Simulation summary

Compound; Case; Functional; Remark; Shift in adsorption energy vs. the clean surface (positive if weaker) [eV]
COOH adsorbed on Rh(111) precovered with 1.3 hfac per nm²; 1.57 nm² cell, hfac: hexafluoroacetylacetonate; r2SCAN+rVV10//rev-vdW-DF2; "the same calculation in rev-vdW-DF2 missed its lab check on clean surfaces; the slab's lower magnetic state isn't used; the clean surface's cell may differ in width"; -0.21
NH2NH on Ru(10-15) at an initial Cp coverage of 1.8 nm⁻²; 1.69 nm² surface supercell; r2SCAN+rVV10//rev-vdW-DF2; "the same calculation in rev-vdW-DF2 missed its lab check on clean surfaces; the clean surface was searched harder than the layer; the clean surface's cell may differ in width"; 0.28
CH2CH2OH adsorbed on Mo(110) with a precoverage of 2.9 (CH3)3CN nm⁻²; 1.75 nm² surface supercell; RPBE//rev-vdW-DF2; "the same calculation in rev-vdW-DF2 missed its lab check on clean surfaces; the clean surface was searched harder than the layer; the clean surface's cell may differ in width"; 1.25
NH2NH adsorbate on Ir(211) precovered with ethylcyclopentadienyl at an areal density of 1.6 nm⁻²; 1.82 nm² surface supercell; r2SCAN+rVV10//rev-vdW-DF2; "the same calculation in rev-vdW-DF2 missed its lab check on clean surfaces; the clean surface's cell may differ in width"; 0.29